Q: What does r²SCAN+U give for GaMoO4 (I4_1md, tetragonal)?
A: The shear modulus of elasticity is 105 GPa and the Young's modulus of elasticity is 271 GPa.

Q: What does DFT (PBEsol) give for LiCu3 (I4/mmm, tetragonal)?
A: The magnetic moment is 0.00 μ_B/atom.

Q: What does DFT (r2SCAN) give for VSi (Fm-3m, cubic) (spin polarisation off)?
A: The calculated E_gap is 0.00 eV.

Q: What does the study of doping limits (r²SCAN, against HSE06's band edges) give for La3Al5O12 (Ia-3d)?
A: The n-type Fermi-level limit below EC is -0.39 eV and the p-type Fermi-level pinning energy above the valence-band maximum is 0.68 eV.